Calculated properties

1. P at the Σ5 (210)[001] symmetric tilt grain boundary in bcc Mo, one solute atom per 0.89 nm²: RPBE (remark: only its sign in r2SCAN was checked against measurements) Rice-Wang change in the work of separation per solute atom (negative if embrittling) (solute at its most stable site on either fracture surface) -0.80 eV
2. O at the Σ7 (111) twist grain boundary in fcc Cu, one solute atom per 1.16 nm²: RPBE (remark: only its sign in r2SCAN was checked against measurements) Rice-Wang change in the work of separation per solute atom (negative if embrittling) (solute at its most stable site on either fracture surface) -1.17 eV